Computed values

crystal & symmetry & system & method & result \\
\hline
VMoTi₂N₄ & No. 156 & - & LDA & DOS near E_F (about ±0.2 eV) 0.750 states/eV per atom; maximum site-projected spin moment 0.000 Bohr magnetons \\
Al₅W₃ & No. 47 & at the lattice parameters of Nb₃Al₅ & rev-vdW-DF2 & DOS near E_F (about ±0.2 eV) 0.710 states/eV per atom \\
Al₃Cu₃NbW & No. 99 & - & r2SCAN+rVV10+SOC & DOS near E_F (about ±0.2 eV) 0.590 states/eV per atom \\
CuAuY₂ & No. 38 & - & LAK & DOS near E_F (about ±0.2 eV) 0.774 states/eV per atom; Fermi-surface average of v_F 3.458 10⁵ m/s \\
BaAu2BP & I4mm & - & PBEsol & DOS near E_F (about ±0.2 eV) 0.294 states/eV per atom; c11 130.5 GPa; c12 45.59 GPa; c13 42.51 GPa; c33 51.48 GPa; c44 5.27 GPa \\
Ga₃Rh₂RuSc₃ & No. 189 & - & LDA & DOS near E_F (about ±0.2 eV) 0.772 states/eV per atom \\
CoInSi & P21/m & +3% biaxial strain in the (010) plane, other dimensions held & PBEsol & DOS near E_F (about ±0.2 eV) 0.560 states/eV per atom; elastic strain energy 24.17 meV/atom; average of the two in-plane principal stresses (tension taken as positive) 7.761 GPa \\
GaRe₂C & No. 160 & - & r2SCAN+rVV10 & DOS near E_F (about ±0.2 eV) 0.720 states/eV per atom; Fermi-surface average of v_F 3.651 10⁵ m/s \\